Calculated properties

Within HSE, Fe on Y's site in cubic Y2O3 in Ia-3 (charge +1, spin 2, on the Y site with 6 O at a mean 2.28 Å, about Ci symmetry, nucleus: Fe with 6 O at 1.94 to 2.26 Å, part of the defect and with the most spin) (remark: transition-metal guests' couplings missed their lab check; the orbital term is left out, and may be large) is found to have a ⁵⁷Fe hyperfine principal value of smallest magnitude of -7.31 MHz, an intermediate-magnitude eigenvalue of the iron-57 hyperfine A-tensor of -15.4 MHz, a largest-magnitude principal component of A(⁵⁷Fe) of -15.5 MHz and a core polarisation contribution to the ⁵⁷Fe Fermi contact coupling of -32.7 MHz.